- LaMgPdGa₂ (Imm2): r²SCAN ρλ along the worst axis 17.0 ×10⁻¹⁶ Ω m²
- Zr₃Pd₁₂Al (P4/mmm): r²SCAN ρλ along the worst axis 103 ×10⁻¹⁶ Ω m²